Simulation summary

compound & symmetry & case & functional & remark & result \\
\hline
ZrPtSe2Te2 & P3m1, trigonal & Cl substitutional on Se (next to 3 Zr), on 1 of 8 sublattice sites & DFT-LDA & - & DOS within ~0.4 eV of E_F 0.317 states/eV per atom \\
Ti3VSi8 & C2 & Al substituting for Si (site 5 of 6), 1 in 24 & HSE & - & DOS within ~0.4 eV of E_F 0.225 states/eV per atom \\
SnGe4 & C2/m, monoclinic & neutral Ge-site vacancy (site 3 of 4), periodic cell with 30 atoms & optB88-vdW & - & DOS within ~0.4 eV of E_F 0.244 states/eV per atom \\
Y2ScGa9 & P4/mmm, tetragonal & - & optPBE-vdW & - & DOS within ~0.4 eV of E_F 0.379 states/eV per atom \\
ScCoNiGe2 & I-4m2, tetragonal & neutral Sc-on-Ge antisite defect, periodic cell with 25 atoms & HSE & - & DOS within ~0.4 eV of E_F 0.334 states/eV per atom; spin polarisation in the vicinity of the Fermi level 5.54 %; net spin magnetisation per cell 7.504 μB; maximum site-projected spin moment 1.661 μB \\
orthorhombic SrCuO2 & - & Y substitutional on Sr, on 1 of 8 sublattice sites & r2SCAN+SOC & - & DOS within ~0.4 eV of E_F 0.223 states/eV per atom \\
Ba8RhAu4 & R-3m & neutral Rh-on-Au antisite (site 1 of 2), 26-atom cell & SOGGA & - & DOS within ~0.4 eV of E_F 0.752 states/eV per atom \\
Y3CuAl3 & P-1, triclinic & neutral Cu-on-Al antisite defect (next to 3 Cu), periodic cell with 28 atoms & HSE & - & DOS within ~0.4 eV of E_F 0.587 states/eV per atom \\
La7RuPt4 & Cm, monoclinic & - & HISS & - & DOS within ~0.4 eV of E_F 0.586 states/eV per atom \\
CaRu2Ga3 & Cmcm, orthorhombic & - & mTASK & - & DOS within ~0.4 eV of E_F 0.485 states/eV per atom \\
W2MoReS8 & Imm2 & neutral Re-on-W antisite, 24-atom cell & HSE & doubtful: the cells may differ in a second way, such as a distortion that only some of them made, so their differences needn't come from the stated change & DOS within ~0.4 eV of E_F 0.262 states/eV per atom \\
RhPd3Te6 & R3, rhombohedral & Ni substitutional on Pd (site 2 of 3), on 1 of 12 sublattice sites & r²SCAN & doubtful & DOS within ~0.4 eV of E_F 0.469 states/eV per atom \\